When the (010) surface of LiSbSe2 (Cm) (11.4 Å film) is calculated with r2SCAN, the ionization potential (IP) is 5.13 eV. When a (110) slab of hafnium orthosilicate (F-43m) (d_slab = 11.6 Å) is calculated with vdW-DF-cx, the ionization potential (IP) is 5.28 eV.